{"formula": "rhombohedral ordered Ge₁.₅Si₁.₅C₄", "sg": "R3m", "xc": "DFT (PBEsol)", "calculated band gap [eV]": 0.5}
{"formula": "B3 beryllium telluride", "xc": "GLLB-SC", "calculated direct gap E_g,dir [eV]": 4.887, "expt.": "smallest direct gap 4.1 eV (298 K)"}
{"formula": "rhombohedral Fe₆Co", "sg": "R-3m", "case": "pressurized to 1.5 GPa", "xc": "hybrid DFT (HSE06)", "net spin moment [μB/atom]": 2.6}
{"formula": "monoclinic AlPt₂Cu₅", "sg": "C2/m", "xc": "PET-OMat-S (machine-learned potential)", "formation energy per atom [eV atom⁻¹]": -0.3}